{"compound": "Ag3BiS2Te2", "space_group": "C2", "method": "r2SCAN", "energy of formation [eV per atom]": -0.1}
{"compound": "Ge5Sn", "space_group": "P-3m1", "method": "r2SCAN+rVV10", "volume [Å³ per atom]": 25}
{"compound": "TaNbCo2SiGe", "space_group": "I-4", "method": "PBEsol", "energy of formation [eV per atom]": -0.6}
{"compound": "Ti3VAl2C2", "space_group": "P3m1", "method": "TPSS", "remark": "doubtful: it includes the strain energy of another functional's geometry", "energy of formation [eV per atom]": -0.7}
{"compound": "NaLiPdF6", "space_group": "P312", "method": "HSE06", "remark": "doubtful", "hole mass (harmonic mean over directions) [m_e]": 5.441}
{"compound": "AgGaZn5", "space_group": "P4/mmm", "method": "HSE06", "bulk modulus [GPa]": 64}
{"compound": "HfCuZn", "space_group": "Immm", "method": "PBEsol", "bulk modulus [GPa]": 129}
{"compound": "AlLiS4Sn", "space_group": "I-4", "method": "HSE06", "density [g/cm³]": 2.833, "mean distance to the nearest neighbour [Å]": 2.307, "lattice constant a [Å]": 5.713, "lattice constant c [Å]": 10.09, "mean distance from the Li site to its 4 nearest neighbours [Å]": 2.470}
{"compound": "PbS", "space_group": "R3m", "method": "AM05", "calculated smallest direct gap [eV]": 1.771, "measured": "PbS (rocksalt, Fm-3m): smallest direct gap = 0.41 eV (300 K, direct)"}
{"compound": "Ba2Bi2OSr2", "space_group": "I4/mmm", "method": "PBEsol+D3", "volume [Å³ per atom]": 33}
{"compound": "Mn2Ni9Pt", "space_group": "P-3m1", "method": "HSE12", "calculated band gap [eV]": 0.0}
{"compound": "RuV2", "space_group": "I4/mmm", "method": "LDA", "energy of formation [eV per atom]": -0.3}
{"compound": "O7Si2VZr", "space_group": "C2", "method": "r2SCAN", "mean electron mass [electron masses]": 2.14}
{"compound": "GaSnTi4", "space_group": "P-6m2", "system": "-1.5% biaxial strain in the (11-20) plane", "method": "PET-OMAD-S (machine-learned potential)", "energy relative to the unstrained cell [meV/atom]": 4.989, "mean in-plane stress, positive in tension [GPa]": -3.280}
{"compound": "ordered CdS0.25Se0.75", "space_group": "P3m1", "method": "Stillinger-Weber (force field)", "volume [Å³ per atom]": 27}
{"compound": "Pb5Se4Te", "space_group": "R-3m", "system": "-1% biaxial strain in the (0001) plane", "method": "r2SCAN", "remark": "without LO-TO splitting", "top optical phonon [cm⁻¹]": 150}